Computed values

According to r2SCAN+rVV10, initially bare rutile SnO2(110), after adsorbing 1.6 HBr per nm² (1.29 nm² cell) (remark: sensitive to the slab's thickness) has a mean Bader charge (added Br bonded to 1 Sn) of -0.54 e and a mean Br-Sn bond length (added Br bonded to 1 Sn) of 2.549 Å.
According to r2SCAN+rVV10, Cl/Rh(111) with 8.0 Cl atoms nm⁻² adsorbed on the originally clean surface (0.75 nm² supercell) (remark: r2SCAN+rVV10's magnetism here may be an artefact) has a mean Bader charge (added Cl bonded to 3 Rh, in an fcc hollow) of -0.38 e and a mean Cl-Rh bond length (added Cl bonded to 3 Rh, in an fcc hollow) of 2.504 Å.
According to r2SCAN+rVV10, initially bare tetragonal SrTiO3(001), SrO-ended, after adsorbing 5.0 HF per nm² (1.21 nm² cell) (remark: a rebuilt layer, which a real surface needn't reach) has a mean Bader charge (added F bonded to 2 Sr) of -0.84 e and a mean F-Sr bond length (added F bonded to 2 Sr) of 2.400 Å.
According to r2SCAN+rVV10, GaN(10-10), with one NH2 on each top Ga and one H on each top N, after adsorbing 4.1 HF per nm² (0.99 nm² cell) has a mean Bader charge (added H bonded to 1 N) of 0.38 e and a mean H-N bond length (added H bonded to 1 N) of 1.017 Å.
At the r2SCAN+rVV10 level, the β-Si$_{3}$N$_{4}$(10$\bar{1}$0) surface with NH$_{2}$ and NH densities of 4.5 and 4.5 per nm², after 6.0 HCl per nm² were adsorbed (1.32 nm² supercell) shows a mean Bader charge (added Cl held by hydrogen bonds alone) of -0.79 e.